r2SCAN run on ordered Mg0.625Zn0.375Se2(01-12) surface (R-3, rhombohedral) finished: surface energy σ = 0.34 J m⁻²
r2SCAN run on Cs2Al2OSe3 (P-1), (100) surface finished: surface energy σ = 0.10 J m⁻²
r2SCAN run on AgGaSiS4 (I-4), (101) surface (remark: may be polar) finished: surface energy σ = 0.61 J m⁻²
r2SCAN run on Ag2Zn2ThSiO4(AsO4)2(110) surface (C2/c, monoclinic) finished: surface energy σ = 0.53 J m⁻²
r2SCAN run on MoTc2Ge(112) surface (P42/mmc, tetragonal) finished: surface energy σ = 1.95 J m⁻²
r2SCAN run on Sr3PbO(10-10) surface (P63/mmc, hexagonal) finished: surface energy σ = 0.77 J m⁻²
r2SCAN run on Sr3SnO4(510) surface (I-43m, cubic) finished: surface energy σ = 0.64 J m⁻²
r2SCAN run on lithium tetrathiophosphate (Li3PS4) (Pna21, orthorhombic), (010) surface plane (remark: perhaps lowered by a distortion) finished: surface energy σ = 0.26 J m⁻²
r2SCAN run on PtGa5 (I4/mcm), (001) surface (remark: perhaps lowered by a distortion) finished: surface energy σ = 0.72 J m⁻²
r2SCAN run on ZnInGaGeN4 (I-4), (102) surface finished: surface energy σ = 1.75 J m⁻²
r2SCAN run on LuMn3B2(10-10) surface (P6/mmm, hexagonal) finished: surface energy σ = 2.23 J m⁻²
r²SCAN+rVV10 run on SbSeS5 (P1), (110) surface (remark: perhaps lowered by a distortion) finished: surface energy σ = 0.17 J m⁻²
r²SCAN+rVV10 run on ZnAlNOF6(20-1) surface (C2/m, monoclinic) (remark: may be polar) finished: surface energy σ = 1.01 J m⁻²
r²SCAN+rVV10 run on CsGeH3(10-10) surface (R3m, rhombohedral) finished: surface energy σ = 0.19 J m⁻²
r2SCAN run on Hf3NiO(010) surface (Cmcm, orthorhombic), spin-restricted finished: surface energy σ = 1.64 J m⁻²
r²SCAN+rVV10 run on AgCd2GaSe2S2(31-3) surface (Cm, monoclinic) finished: surface energy σ = 0.43 J m⁻²
PBEsol run on Li3NiIr5Zn(101) surface (Cm, monoclinic), spin-restricted finished: surface energy σ = 1.98 J m⁻²
r2SCAN run on LiSrAsO4(10-11) surface (P63, hexagonal), same facet, different termination finished: surface energy σ = 0.73 J m⁻²
r2SCAN run on ordered CuBTe0.5Se1.5(001) surface (P21, monoclinic) finished: surface energy σ = 0.31 J m⁻²
r2SCAN run on Be2Ga2O5(100) surface (Ima2, orthorhombic) (remark: may be polar) finished: surface energy σ = 2.41 J m⁻²
r2SCAN run on OsTc3N2 (P63/mmc), (0001) surface finished: surface energy σ = 1.83 J m⁻²
r2SCAN run on ZnPd3Se4(211) surface (P-43n, cubic) finished: surface energy σ = 0.73 J m⁻²
r2SCAN run on NaCdBS3(11-2) surface (Cc, monoclinic) finished: surface energy σ = 0.39 J m⁻²
r2SCAN run on r-boron nitride(0001) surface finished: surface energy σ = 0.06 J m⁻²
r2SCAN run on Pd3Ag2Au3(116) surface (I-4m2, tetragonal) finished: surface energy σ = 1.28 J m⁻²
r2SCAN run on L12 Cu3Al(100) surface finished: surface energy σ = 1.77 J m⁻²
r2SCAN run on Hf2TaAl(221) surface (Cmcm, orthorhombic) finished: surface energy σ = 2.04 J m⁻²
r²SCAN+rVV10 run on Na2Sn2S3(211) surface (I213, cubic) finished: surface energy σ = 0.44 J m⁻²
r2SCAN run on Sc2In3Al3S12 (P312), (10-10) surface finished: surface energy σ = 0.29 J m⁻²
r²SCAN+rVV10 run on SiTeSe(101) surface (I212121, orthorhombic) finished: surface energy σ = 0.62 J m⁻²
r²SCAN+rVV10 run on TeSeO4(101) surface (P42/m, tetragonal) (remark: perhaps lowered by a distortion) finished: surface energy σ = 0.52 J m⁻²
r2SCAN run on W2ReC3(11-22) surface (P-6m2, hexagonal) finished: surface energy σ = 3.98 J m⁻²